- RbAuTe in Pmma: r2SCAN+rVV10 modulus of rigidity 10 GPa, Young's modulus E 25 GPa
- Mg₄KGe₂Sb in P4/mmm, No. 123: r2SCAN meta-GGA modulus of rigidity 34 GPa, Young's modulus E 81 GPa
- Al₅Cu₃Y₄ in C2/m, No. 12: r2SCAN meta-GGA modulus of rigidity 54 GPa, Young's modulus E 134 GPa
- WNa₃O₃F₃ in R3, No. 146: r2SCAN meta-GGA modulus of rigidity 28 GPa, Young's modulus E 70 GPa
- Nb₃B₂ in P4/mbm, No. 127: r2SCAN meta-GGA modulus of rigidity 176 GPa, Young's modulus E 426 GPa
- ScAuCd in P-62m: r2SCAN meta-GGA modulus of rigidity 31 GPa, Young's modulus E 83 GPa
- Rh₂ThB₂ in Fddd, No. 70: r2SCAN meta-GGA modulus of rigidity 41 GPa, Young's modulus E 116 GPa
- TiCdTeO₆ in P312, No. 149: r2SCAN meta-GGA modulus of rigidity 51 GPa, Young's modulus E 136 GPa
- TaGdB₄ in P6/mmm, No. 191: r2SCAN meta-GGA modulus of rigidity 219.1 GPa, Young's modulus E 498 GPa
- TaCrSi in Pnma, no spin: r2SCAN meta-GGA modulus of rigidity 111 GPa, Young's modulus E 288 GPa
- IrYGe in Pnma, No. 62: r2SCAN meta-GGA modulus of rigidity 72 GPa, Young's modulus E 185 GPa
- Zn₅Rh₈Te₅ in I4/m, No. 87: r2SCAN meta-GGA modulus of rigidity 24 GPa, Young's modulus E 68 GPa